First-principles data

PBEsol + Landauer transport gives O solutes at the coherent Σ3 (112) twin, tilt axis [1-10], in bcc Mo (interstitial, 1.37 solute atoms per nm²) (remark: the same calculation in r2SCAN missed its lab check on pure metals' clean boundaries; may not be converged) a specific resistance added to the clean boundary's of 0.078 fΩ m², a specific resistance of 0.726 fΩ m², a mean electron reflection probability of 47.4 % and a Landauer conductance per area of 0.6526 ×10¹⁵ S/m².